{"formula": "GeSiN₂O", "sg": "Cc, monoclinic", "xc": "PBEsol", "remark": "doubtful", "directionally averaged hole effective mass (harmonic mean) [m_0]": 5.399}